Within r2SCAN+rVV10, ZnEt2 adsorbed on bare amorphous HfO2 (associative (non-dissociative) adsorption at 0.84 nm⁻²) (remark: not checked against measurements; one small patch, and a learned potential made the glass; at best metastable, as a reacted form is lower in r2SCAN+rVV10) is found to have an adsorption energy, defined as E(adsorbate/surface) − E(surface) − E(free adsorbate) of -1.80 eV. Within optB88-vdW//rev-vdW-DF2, CH3 on the (321) surface of molybdenum precovered with 6.3 bromine atoms per nm² (surface cell area 1.11 nm²) (remark: the same calculation in rev-vdW-DF2 missed its lab check on clean surfaces) is found to have an energy of adsorption (negative = exothermic) of -2.10 eV and a change in adsorption energy relative to the clean surface (positive = weaker binding) of 0.66 eV. SiH4 adsorbed on the (211) face of rhodium with an existing adlayer of 1.7 acac/nm² (1.78 nm² cell, acac: acetylacetonate) was studied in rev-vdW-DF2 (remark: this method missed its lab check on clean surfaces; an adsorbed state may be short-lived; only a state on top of the layer, and a chemisorbed one may have been missed; it may split as it lands), where its energy of adsorption (negative = exothermic) equals -0.26 eV.